First-principles data

We ran r²SCAN on HSE06 geometries on Be on Ga's site next to a vacancy of As in zinc-blende GaAs (space group F-43m) (charge -1, spin 1/2, about Cs symmetry, nucleus: As with 4 Ga at 2.44 to 2.52 Å, 5.95 Å from the atom with the most spin, mean of 2 alike) (remark: this charge is never the stable one; the isotropic part lacks core polarization; in a test radical the isotropic part was over 25% off the all-electron value) and found that its isotropic part of the ⁷⁵As hyperfine interaction is 122 MHz and its axial component T of the As-75 hyperfine tensor (A∥ = a_iso + 2T) is 7.89 MHz.